{"formula": "an O vacancy with added 2 H near the interface of orthorhombic Hf0.5Zr0.5O2(100) on amorphous SiO2", "case": "0.6 Å into the amorphous SiO2 from interface 1", "xc": "hybrid DFT (HSE06)", "remark": "one site in one model; includes a wider rearrangement of the stack; the passivant doesn't stay bonded at the defect; not checked against measurements", "binding energy (positive if bound) relative to 2 separate atoms of interstitial H 2.8 Å into the amorphous SiO2 (Fermi level at the VBM of orthorhombic Hf0.5Zr0.5O2) [eV]": -0.01, "binding energy (positive if bound) relative to 2 separate atoms of interstitial H 2.8 Å into the amorphous SiO2 (Fermi level at mid-gap of orthorhombic Hf0.5Zr0.5O2) [eV]": -0.01}